Calculated properties

Compound; Space group; System; Functional; Result
BiSF; No. 186; in the unit cell of BiSeF; rev-vdW-DF2; elastic Debye temperature θ_D 146.6 K
Heusler FeCo2Ge; No. 225; -1% (001) biaxial strain; mBEEF; volume 11.4 Å3/atom
spinel zinc gallium oxide; -; uniaxial strain ε = +1.6% along [001]; vdW-DF3-opt1; "elastic strain energy 0.995 meV/atom; uniaxial normal stress (compression negative) 2.240 GPa"
zirconium niobium nitride (ZrNb2N); No. 129; -; HSE06 hybrid DFT; volume 15.2 Å3/atom